With r2SCAN, we obtain for TiScO in P4/nmm, no. 129 a unit-cell parameter a of 3.158 Å, a unit cell dimension c of 7.971 Å, a crystal density of 4.546 g cm⁻³, an average nearest-neighbour interatomic distance of 2.200 Å and a shortest nearest-neighbor distance of 2.198 Å.

With LDA, we obtain for the (110) surface plane of Al₃Sc₅ in P4/mmm, no. 123 (t_film = 8.8 Å) a workfunction of 2.98 eV.

With PBEsol, we obtain for the (100) surface plane of GaCsP in Immm, no. 71 (t_film = 7.7 Å) an ionization potential (IP) of 3.56 eV.

With PBEsol, we obtain for AuAg₃Pd₄V₄ in C2, no. 5 (remark: doubtful) a mean interatomic distance between gold and its 12 nearest neighbouring atoms of 2.747 Å and a mean interatomic distance between silver and its 12 nearest neighbouring atoms of 2.750 Å.

Calculations on the (110) surface plane of Al₃Mn₄Ta in P4/mmm, no. 123 (t_film = 6.3 Å) with HISS yield a calculated VBM–CBM gap of 0.00 eV.

Calculations on the (110) surface plane of Ir₈Hf in I4/mmm, no. 139 (t_film = 11.6 Å) with LDA (remark: doubtful: it includes the strain energy of another functional's geometry) yield a γ_surf of 3.56 J/m^2.

Calculations on neutral V_Ag (next to 2 S) in Ag₂TeS in Cmc2₁, no. 36 (32 atoms/cell) with r2SCAN yield a maximum host-atom displacement Δr_max of 0.111 Å.

Calculations on a neutral V-on-Ge antisite in Ti2VSi2Ge in Cmmm (36-atom cell) with PBEsol yield a DOS within ~0.4 eV of E_F of 0.757 states/eV per atom.

Calculations on CdMg₃KP₃ in Pmm2, no. 25 with r2SCAN yield a V/N of 23.9 Å³/atom.

With PBEsol, we obtain for neutral V_Si (next to 2 Ge and 2 Si) in Ge₃Si₅ in P4̄m2, no. 115 (32-atom supercell, Ge-rich conditions) a formation energy E_f of 2.91 eV.

With r²SCAN+SOC, we obtain for B substituting for C (site 3 of 5) in WTi2Si2C5 in R3m (1 in 20) a DOS within ~0.4 eV of E_F of 0.210 states/eV per atom.

Calculations on a (001) slab of NaSbS₂ (≈11 Å thick, Na → Ag substitution at the outermost Na sites) with PBEsol yield an electron affinity of 4.79 eV.

With HISS, we obtain for Ga substituting for Si (4-fold site) in Sr2Cu4ZnSi3 in C222 (1 in 9) a DOS within ~0.4 eV of E_F of 0.297 states/eV per atom.

Calculations on the (010) surface plane of Mo₂P₃As in Cm, no. 8 (t_film = 4.7 Å) with HSE06 (remark: doubtful: it includes the strain energy of another functional's geometry) yield a γ_surf of 2.30 J/m^2.

With HSE06, we obtain for Ag₄Ca₂Ba₂Te₃SF₄ in I4mm, no. 107 an excess enthalpy over a mechanical mixture of P4mm BaCaAg₂Te₂F₂ and P4mm BaCaAg₂S₂F₂ of 19.70 meV/atom.

With PBEsol, we obtain for InAl₂Sb₃ in Cmc2₁, no. 36 a polycrystalline shear wave velocity of 2.311 km s⁻¹ and a Debye characteristic temperature from elastic data of 244.4 K.